| Formula | System | Method | Remark | Result |
|---|---|---|---|---|
| cyclo[CCCHCHCH]* → CCHCHCHC* on Mo(110) | - | harmonic transition-state theory on rev-vdW-DF2 | this method missed its lab check on barriers | log10 k_fwd (s⁻¹) at 200 °C 5.1; log10 k_fwd (s⁻¹) at 300 °C 6.5; log10 k_fwd (s⁻¹) at 400 °C 7.5; log10 kr (s⁻¹) for the reverse reaction at 300 °C 2.2 |
| dissociation of adsorbed RuOF into adsorbed RuO and F on Ru(0001) | - | harmonic transition-state theory on rev-vdW-DF2 | this method missed its lab check on barriers | log10 k_fwd (s⁻¹) at 200 °C 4.0; log10 k_fwd (s⁻¹) at 300 °C 5.5; log10 k_fwd (s⁻¹) at 400 °C 6.6; log10(k_rev/s⁻¹) at 300 °C, per site at unit coverages 8.6 |
| dissociation of adsorbed CH3C(CH2)CH3 into adsorbed CH3C(CH)CH3 and H on Rh(111) | - | harmonic transition-state theory on optB88-vdW//rev-vdW-DF2 | the same calculation in rev-vdW-DF2 missed its lab check on barriers | log10 k_fwd (s⁻¹) at 200 °C 9.0; log10 k_fwd (s⁻¹) at 300 °C 9.7; log10 k_fwd (s⁻¹) at 400 °C 10.2; log10(k_rev/s⁻¹) at 300 °C, per site at unit coverages 8.3; log10 of the reactive sticking coefficient at 300 °C 0.0 |
| dissociation of adsorbed CCHCH2CHCCHCH2CO into adsorbed CCHCH2CHCCCH2CO and H on Ir(111) | - | harmonic transition-state theory on optB88-vdW//rev-vdW-DF2 | the same calculation in rev-vdW-DF2 missed its lab check on barriers | log10 k_fwd (s⁻¹) at 200 °C 7.4; log10 k_fwd (s⁻¹) at 300 °C 8.5; log10 k_fwd (s⁻¹) at 400 °C 9.3; log10(k_rev/s⁻¹) at 300 °C, per site at unit coverages 6.4 |
| reaction SiBr3I* → SiBr3* + I* on Si-terminated ZrSi2(021) (axes c < a < b) | - | harmonic transition-state theory on RPBE//rev-vdW-DF2 | the saddle is mainly another motion than the bond's breaking; the reactant is unbound in this method, so this means little | log10 k_fwd (s⁻¹) at 200 °C 10.5; log10 k_fwd (s⁻¹) at 300 °C 10.8; log10 k_fwd (s⁻¹) at 400 °C 11.0 |
| *C2H6 → *C2H5 + *H on CoSi2(111) (Si-terminated) | - | harmonic transition-state theory on r2SCAN+rVV10//rev-vdW-DF2 | the same calculation in rev-vdW-DF2 missed its lab check on barriers | log10 k_fwd (s⁻¹) at 200 °C 1.2; log10 k_fwd (s⁻¹) at 300 °C 2.9; log10 k_fwd (s⁻¹) at 400 °C 4.1; log10(k_rev/s⁻¹) at 300 °C, per site at unit coverages 0.8; log10 of the reactive sticking coefficient at 300 °C -9.3 |
| dissociation of adsorbed Ti(CH2)Cl3 into adsorbed TiCl3 and CH2 on Si-terminated C49 TiSi2(021) (lattice parameters a < c < b) | - | harmonic transition-state theory on rev-vdW-DF2 | this method missed its lab check on barriers | log10 k_fwd (s⁻¹) at 200 °C 7.7; log10 k_fwd (s⁻¹) at 300 °C 8.5; log10 k_fwd (s⁻¹) at 400 °C 9.1 |
| dissociation of adsorbed NiO(CH2CHCH2) into adsorbed Ni(CH2CHCH2) and O on Ni(111) | - | harmonic transition-state theory on rev-vdW-DF2 | this method missed its lab check on barriers; the saddle has no imaginary mode on a rigid slab | log10 k_fwd (s⁻¹) at 200 °C 8.6; log10 k_fwd (s⁻¹) at 300 °C 9.4; log10 k_fwd (s⁻¹) at 400 °C 9.9; log10(k_rev/s⁻¹) at 300 °C, per site at unit coverages 10.6 |
| the reaction Al(acac)I2* → AlI2* + acac* on Al/Sc-terminated Al3Sc(111) | acac: acetylacetonate | harmonic transition-state theory on r2SCAN+rVV10//rev-vdW-DF2 | the same calculation in rev-vdW-DF2 missed its lab check on barriers | log10 k_fwd (s⁻¹) at 200 °C 4.8; log10 k_fwd (s⁻¹) at 300 °C 6.4; log10 k_fwd (s⁻¹) at 400 °C 7.5; log10(k_rev/s⁻¹) at 300 °C, per site at unit coverages 9.2; log10 of the reactive sticking coefficient at 300 °C 0.0 |
| TaNI3* + HI* formation from Ta(HI)NI3* on the (10-11) plane of ε-TaN with a terminating N layer | - | harmonic transition-state theory on r2SCAN+rVV10//rev-vdW-DF2 | the same calculation in rev-vdW-DF2 missed its lab check on barriers; the path may rise further; only an estimate, as no saddle converged | log10 k_fwd (s⁻¹) at 200 °C 12.2; log10 k_fwd (s⁻¹) at 300 °C 12.2; log10 k_fwd (s⁻¹) at 400 °C 12.2; log10(k_rev/s⁻¹) at 300 °C, per site at unit coverages -4.5 |
| dissociation of adsorbed WOI into adsorbed WI and O on W(110) | - | harmonic transition-state theory on RPBE//rev-vdW-DF2 | - | log10 k_fwd (s⁻¹) at 200 °C 1.2; log10 k_fwd (s⁻¹) at 300 °C 3.1; log10 k_fwd (s⁻¹) at 400 °C 4.5 |
| CH3NHCHCH2(a) → CH3NHCCH2(a) + H(a) on CoSi(100)-Co/Si | - | harmonic transition-state theory on optB88-vdW//rev-vdW-DF2 | the same calculation in rev-vdW-DF2 missed its lab check on barriers | log10 k_fwd (s⁻¹) at 200 °C 5.6; log10 k_fwd (s⁻¹) at 300 °C 7.1; log10 k_fwd (s⁻¹) at 400 °C 8.1; log10(k_rev/s⁻¹) at 300 °C, per site at unit coverages 9.3; log10 of the reactive sticking coefficient at 300 °C 0.0 |